According to r2SCAN+rVV10, dihafnium selenide (Pnnm) (wavelength: 633, thickness: 10) has a yellowness b* of 1, a chroma C* of 1, a share of sunlight that a flat surface absorbs of 46 %, a transmittance of daylight through a film 10 nm thick of 23 %, a width of the hyperbolic range of photon energy of 0.00 eV and a contrast of the reflectance between polarisations at 633 nm of 4 points. According to HSE06, double perovskite Gd2ZnTiO6 has a free path beyond which half of the heat is carried at 300 K by the Boltzmann equation in HSE06 of 36.5 nm and a share of the heat-carrying phonons' scattering that is by four-phonon collisions at 300 K by the Boltzmann equation in HSE06 of 8.7 %. At the r2SCAN level, Ba3La4O9 (R3) shows a static dielectric constant of 29.1. According to r2SCAN+U, with HSE06's ε∞, SrCaCuO3 (Imm2) has a highest vibration at Γ, with the longitudinal shift of 668 cm⁻¹ and a static birefringence of 1.03. According to Boltzmann equation in r2SCAN, Gd5Te7 (C2/m) has a share of the lattice thermal conductivity that is tunnelling between modes at 300 K by the Boltzmann equation in r2SCAN of 10.37 % and a mean width of the phonons, as a share of their frequency, in r2SCAN at 300 K of 1.8 %. At the r2SCAN level, Ga3BN4 (Cm) shows a density of 5.77 g/cm³, an energy above competing phases of 271 meV/atom and a cohesive energy of 4.80 eV/atom. According to r2SCAN, Sr6Nb7O21 (R-3) has a net magnetic moment of 0.00 μB per atom. According to r2SCAN, NdTeF (P4/nmm) has a density of 7.17 g/cm³ and an energy above competing phases of 46 meV/atom.